Sr2CdO3 in I4/mmm, pressurized to 8 GPa; PBEsol; lattice constant a 3.473 Å; lattice constant c 14.42 Å; density 6.408 g/cm³; mean distance to the nearest neighbour 2.330 Å; shortest distance from Cd to its first shell of neighbours 2.325 Å; longest distance from Cd to its first shell of neighbours 2.456 Å